{"formula": "fluorinated (-111) surface of monoclinic ZrO₂ with 18.0 F atoms per nm²", "case": "reaction Zr(HCOO)3* + F* + HCOOH(g) → Zr(HCOO)4* + HF(g) at a top Zr atom (originally bonded to 6 F; already out on the surface, 6.4 Å from its lattice site), after surface restructuring, in a cell of 1.33 nm²", "xc": "RPBE//r²SCAN+rVV10", "remark": "not checked against measurements; includes a rearrangement of the surface; the last uptake includes an O atom's return to its site; the surface has many rebuilt forms, and lower ones may exist; the surface is metastable, as it has a lower form", "energy of reaction for ligand uptake [eV]": -0.26}